{"compound": "ZnSnO2", "space_group": "P4mm, #99", "method": "PBEsol+D3(BJ)", "calculated bandgap [eV]": 1.39}
{"compound": "Ti3SSe5", "space_group": "P3m1", "method": "HSE06", "calculated bandgap [eV]": 0.00}